Calculated properties

Formula & Symmetry & Case & Method & Remark & Result & experiment \\
\hline
TaSiTe & P4/nmm & Br substituting for Te, 1 in 8 & optB88-vdW & - & substitution energy -0.06 eV & - \\
ordered PtS0.75Te1.25 & P3m1 & neutral S vacancy defect (v(S)) (site 1 of 3), 36-atom supercell, elemental reference states & rVV10 & - & formation energy 1.55 eV & - \\
CsGaCl3 & P-1 & (010) surface, 6.6 Å film & DFT-PBEsol & - & surface energy 0.09 J/m² & - \\
ordered Ta1.25Nb0.75C & Cm & - & optB86b-vdW & doubtful: it includes the strain energy of another functional's geometry & formation energy -0.62 eV per atom & - \\
Ti3V2Al intermetallic & Cmmm & - & WC & - & volume 15.1 Å³ per atom & - \\
IrCo7 intermetallic & R-3m & - & SevenNet-0 (machine-learned potential) & - & formation energy 0.04 eV per atom & - \\
chromium nitride (CrN) & I4/m & - & DFT-PBEsol & - & formation energy -0.59 eV per atom & CrN (Fm-3m): formation enthalpy = -29.8 kcal/mol (298 K) \\
calcium hafnium lead oxide (Ca2HfPbO6) & P2_1/c & (0 1 0)-oriented surface, 8.7 Å thick film & DFT-HSE06 & - & mean distance to the nearest neighbour 2.084 Å; distance between the film's outermost nuclei 7.722 Å; shortest distance between two atoms 1.932 Å & - \\